Calculated properties

- vacant O site near the boundary between non-crystalline SiO2 and non-crystalline InGaZnO4 (model 2), distance from interface 2 into the amorphous InGaZnO4: 0.5 Å: HSE06 (remark: one site in one model; a metastable level; the glass itself may hold the carrier; this method missed its lab check) (+1/0) charge transition level above the a-InGaZnO4 VBM 1.79 eV
- N on O's site near the interface of amorphous Al2O3 on amorphous InGaZnO4, 0.2 Å into the amorphous InGaZnO4 from interface 1: HSE06 (remark: one site in one model; a metastable level; the glass itself may hold the carrier; this method missed its lab check) (+1/0) charge transition level above the a-InGaZnO4 VBM 2.02 eV, (0/-1) charge transition level above the a-InGaZnO4 VBM 2.21 eV